Simulation summary

Within PBE+D3(BJ), Cs6PAs (P-6m2) is found to have an average volume per atom of 48 A^3/atom.